PBEsol ΔSCF on r²SCAN+rVV10 geometries predicts that a C atom (bonded to O and 2 C; one of 2 alike) of intact adsorbed acetylacetone (enol) on amorphous HfO2 with 6.7 OH per nm² (coverage 0.84 per nm²) (remark: not checked against measurements; one small patch, and a learned potential made the glass; less sure, as electrons probably drifted into a level that the hole pulls down) has a core-level C 1s binding-energy shift (relative to C bonded to O and 2 C in gaseous Hacac, C-O 1.25 Å, C-C 1.43 to 1.50 Å) of -0.73 eV.
HISS predicts that interstitial O near the interface of amorphous HfO2 on amorphous In3GaZn2O8 (4.3 Å into the amorphous In3GaZn2O8 from interface 2, bonded to 1 In + 2 O at charge +2, bonded to 3 In + 1 Zn at charge -2) (remark: one site in one model; a metastable level in HSE06; not converged with the cell's size; its depth differs with its charge; the same calculation in HSE06 missed its lab check) has a transition level above valence band of amorphous In3GaZn2O8 (+2/+1) of 1.53 eV.
r²SCAN ΔSCF on r²SCAN+rVV10 geometries gives a surface N atom (bonded to 2 Ta, and to C of the adsorbate; 0.7 Å above the adsorbate-free surface's top heavy atom) beside intact adsorbed CO2 on distorted, bare (100) slab of cubic TaN (coverage 0.65 per nm²) (remark: its lab check passed, but had no case like this; the thin slab distorts; the surface is metastable, as it has a lower form; the slab is probably too thin, so it may be 0.4 eV off; a bond of the surface opens) a core-level N 1s binding energy (from the Fermi level, calibrated to one measured line) of 397.11 eV, a core-level N 1s binding-energy shift (relative to the substrate's own line) of -1.31 eV, an initial-state part of the N 1s shift (relative to the substrate's own line) of -1.53 eV and a final-state (screening) part of the N 1s shift (relative to the substrate's own line) of 0.22 eV.
DFT-r2SCAN predicts that an O vacancy near the interface of SiO2 on Si(001) (5.9 Å into the amorphous SiO2 from interface 1, total charge 0, reaction: Si-Si + a free H atom → Si• + H-Si, or a bridge of H) (remark: one path at one site in one model; not checked against measurements) has a reaction energy (final less initial state) of -0.86 eV.
harmonic transition-state theory on rev-vdW-DF2 predicts that the reaction SiCl2* → SiCl* + Cl* on Si-terminated Mo3Si(110) precovered with 11.8 O per nm² (1.35 nm² cell) (remark: this method missed its lab check on clean surfaces' barriers; the surface itself rearranges; the layer rearranges into a higher form than its reference, and a lower one may exist; the layer has a lower arrangement that the search missed; the saddle has no imaginary mode on a rigid slab) has a log10 of the forward rate constant in s⁻¹ (200 °C) of 7.3, a log10 of the forward rate constant in s⁻¹ (300 °C) of 8.1 and a log10 of the forward rate constant in s⁻¹ (400 °C) of 8.7.
DFT-HSE06 predicts that HfO2 (polar orthorhombic, No. 29) doped with La on 6.25% of cation sites and H on 3.12% of anion sites (stress-free, one quasi-random Hf30La2O62H2 cell) (remark: not checked against measurements) has a mean optical permittivity of 4.42.
rev-vdW-DF2 gives Ni(CO)4 adsorbed on Ni-terminated δ-Ni2Si(100) (axes b < a < c) precovered with 5.7 CH3 per nm² (1.05 nm² cell) (remark: a rough estimate, and no saddle; the path's top lies elsewhere) an energy to press the molecule through the layer, relative to the gas of 0.35 eV.
r²SCAN ΔSCF on r²SCAN+rVV10 geometries predicts that a Cl atom (bonded to Hf; one of 4 alike) of intact adsorbed HfCl4 on F-covered anatase TiO2(101) surface with 5.2 nm⁻² terminal and 5.2 nm⁻² bridging F (coverage 0.86 per nm²) (remark: its lab check passed, but had no case like this) has a core-level Cl 2p3/2 binding energy (from the vacuum level of the adsorbate-free surface, calibrated to one measured line) of 204.45 eV.
PBEsol ΔSCF on r²SCAN+rVV10 geometries gives a B atom (in B2H6; bonded to 4 H) of reacted B2H6 (rearranged) on clean (100)-oriented MgO surface (coverage 0.71 per nm²) (remark: its lab check passed, but had no case like this; other products may be lower) a core-level B 1s binding energy (from the vacuum level of the adsorbate-free surface, calibrated to one measured line) of 193.30 eV.
ωB97M-V//r²SCAN+rVV10 predicts that the reaction Sr(C2H5)* + F* + C2H6(g) → Sr(C2H5)2* + HF(g) at a top Sr atom (originally bonded to 7 F) on (111) facet of SrF2 (1.29 nm² cell) (remark: not checked against measurements) has a reaction energy of the ligand's uptake of 3.24 eV.
HSE06-D3(BJ)//r²SCAN+rVV10 with a ωB97M-V cluster correction gives the etch step (*Si)3SiBr + Cl(g) → Si-Cl-Si, with the radical bridging the two atoms whose bond has parted (Cl• breaking the Si-Si back bond) on Si(111), with one Br on each top Si atom (1.15 nm² cell) (remark: r2SCAN+rVV10 missed its lab check on barriers; a higher saddle may lie on the way; a lower path may exist; any barrier to the etchant's arrival is left out; semilocal DFT tends to lower or remove radicals' barriers; the gas has taken charge in one state, which semilocal DFT tends to put too low; the saddle covers only a later part of the step) an activation barrier (from the adsorbed state) of 0.98 eV.
r²SCAN+rVV10 predicts that trisilylamine adsorbed on bare Pd(111) (coverage 0.95 per nm², reacted: split into Si3NH6 (on Pd) and 3 × H (on Pd), 3 Si-H bonds opened) has a net Bader charge on the adsorbate's original atoms of 1.38 e and a work function change on adsorption of -0.44 eV.
CCSD(T)//ωB97X-D3(BJ) gives the gas-phase dissociative ionization e⁻ + SiF3(NMe2) → SiF3 + NMe2⁺ (rearranged) + 2 e⁻ (remark: not checked against measurements) a thermochemical threshold energy at 0 K of 10.33 eV.
DFT-HSE06 gives an Ir interstitial defect in α-Al2O3 (charge 0, spin 1/2, about C1 symmetry, nucleus: Al with 6 O at 1.85 to 1.97 Å, 4.11 Å from the atom with the most spin) (remark: this charge is never the stable one; the isotropic part lacks core polarization) an isotropic ²⁷Al hyperfine coupling a of 17.8 MHz and an axial ²⁷Al hyperfine coupling b (A∥ = a + 2b) of 1.48 MHz.
DFT-PBEsol predicts that the band of the rock of CH3 bonded to O (6 modes per cell) at the reacting site after the step O-H* + Si(nPr)(OMe)3 → O-Si(OMe)3* + C3H8 on α-cristobalite SiO2(101) surface with 4.9 single silanol groups per nm² (1.6 nm² cell) (remark: not checked against measurements; the product may have lower forms) has an infrared intensity (per cell, field normal to the surface) of 73 km/mol.
BEEF-vdW on rev-vdW-DF2 geometries predicts that an ordered monolayer of the phosphonic acid C8H19O3P (R-PO(OH)2 → RPO3H* + H*, R = octyl, H* on a surface anion) on bare tetragonal SrTiO3(001), TiO2-ended (4.95 molecules per nm², 3 per cell) (remark: not checked against measurements; a proton has passed between the heads, so the equation gives their average form) has a reaction energy per molecule (from the uncoated surface and the gas, negative if favourable) of -2.37 eV.
B3LYP-D4/C-PCM gives the second transition state in the aqueous cleavage of the Sc-O bond of ScCl2(H2O)-OSc(OH)2(H2O) (a cluster model of Sc2O3) by HF with H3O⁺ (3 further explicit waters, etchant at 1 mol/L, its parts already together, a path on which the metal first binds the new group; at this point: Sc-O breaks) a Sc-O distance (bond to the leaving group) of 2.922 Å and a magnitude of the imaginary frequency of 97 cm-1.
r²SCAN+rVV10//rev-vdW-DF2 gives C6H6* → CHCHCHCHCHCH* over the Ir(100) slab (remark: the same calculation in rev-vdW-DF2 missed its lab check) an activation barrier from the adsorbed reactant of 1.52 eV and an energy of the transition state relative to the gas-phase reactant of -2.06 eV.
DFT-PBEsol gives perovskite SrHfO3 with 2 Bi substituting for Sr and 1 Sr vacancy per 8 formula units (lowest arrangement found, stress-free, space group Pm, pseudocubic axes a ≤ b ≤ c) (remark: the same calculation in r2SCAN+rVV10 missed its lab check; the cell is polar, so this may be a frozen ferroelectric's response) a soft-mode frequency along a of 58 cm-1, a soft-mode frequency along b of 190 cm-1, a soft-mode frequency along c of 54 cm-1, a soft-mode share of the ionic permittivity along a of 0.14, a soft-mode share of the ionic permittivity along b of 0.10 and a soft-mode share of the ionic permittivity along c of 0.23.
PBE0-D3(BJ)//ωB97X-D3(BJ) gives the gas-phase dissociative ionization e⁻ + W(NtBu)2(NMe2) → W(NtBu)2 + NMe2⁺ (rearranged) + 2 e⁻ (remark: not checked against measurements) a thermochemical threshold energy at 0 K of 9.78 eV.
r²SCAN+rVV10 gives a 2-atom Mn cluster on Ru(0001), with a quarter layer of O in hcp hollows (2×2) (remark: the slab's magnetism may be an artefact; this method missed its lab check; reactions weren't searched for, so a lower one may exist) an energy of a form that breaks surface bonds, relative to the lowest intact form of -0.65 eV.
a mean-field microkinetic model on rev-vdW-DF2 (worse than guessing on published processes) predicts that thermal atomic layer deposition of Mo on the (321) face of molybdenum from bis(η6-ethylbenzene)molybdenum(0) and then N2H4 (doses: 10 Pa for 2 s then 100 Pa for 10 s, with 5 s purges, PhEt: ethylbenzene) (remark: this model missed its lab check; every site acts as a step edge in the model; the precursor already loosens a ligand as it lands; the model has no sink for the precursor's carbon, so any that stays limits growth; saturation is unsure, as dense layers rebuild the surface; no growth of Mo, with solid MoC favoured; that may be false, as this functional puts deposition too far uphill) has a net Mo growth per cycle (200 °C) of 0.00 atoms/nm².
HSE06-D3(BJ)//r²SCAN+rVV10 gives the etch step (*N)SiF3 + SF4(g) → *N(SF3) + SiF4(g) (SF4 breaking the last Si-N back bond; once the site has reacted with 2 HF; the site also has a dative bond) on NH2/NH-terminated β-Si3N4(0001) (6.0 NH2/nm², 6.0 NH/nm²) (1.50 nm² cell) (remark: not checked against measurements; other bonds change too; the reference surface relaxed to a lower form) a reaction energy (from the separated reactants to the separated products) of 0.63 eV and a reaction energy (from the separated reactants to the adsorbed products, before desorption) of 0.32 eV.
r²SCAN with HSE06 band edges predicts that interstitial Au in MgZn3Se4 [P-43m] (an ordered alloy, with the pure elements as reservoirs) (remark: a lower state may be missing; not checked against measurements) has a formation energy with Fermi level in mid gap of 1.78 eV and a most stable charge with Fermi level in mid gap of 1 e.